At the GW (G₀W₀@PBE) level, cubic Ag2SiF6 (silver hexafluorosilicate) (space group No. 225) shows a theoretical E_g (direct) of 6.022 eV. According to PBE+D3(BJ), orthorhombic MoSe8W3 (space group No. 25) (at 6 GPa) has a theoretical E_g (direct) of 0.856 eV. At the PBE0@PBE level, rutile magnesium fluoride shows a theoretical E_g (direct) of 9.869 eV. When it is measured, the optical gap is 11.8 eV (single crystal). At the hybrid DFT (HSE06) level, orthorhombic Mg3S4Zn (space group No. 65) shows a theoretical E_g (direct) of 2.506 eV. At the DFT (LDA) level, Zn3SiGe2N6 (space group C2/m) shows a theoretical E_g (direct) of 1.028 eV. According to DFT (r2SCAN), ScAgOS (space group I-4m2) has a theoretical E_g (direct) of 1.312 eV. At the DFT (PBEsol) level, trigonal Mo2SSe2Te (space group No. 156) (-0.8% biaxial strain in the (0001) plane) shows a theoretical E_g (direct) of 0.944 eV. At the DFT (LDA) level, orthorhombic Ge5Si4Sn (space group No. 44) (-2% biaxial strain in the (001) plane) (remark: doubtful: the gap is so narrow that the bands may be crossed or inverted) shows a theoretical E_g (direct) of 0.283 eV.